First-principles data

Calculations on NaCl (R3m) (+3% biaxial strain in the (11-20) plane, other dimensions held) with r2SCAN yield an energy relative to the unstrained cell of 5.099 meV/atom and a mean in-plane stress, positive in tension of 1.048 GPa.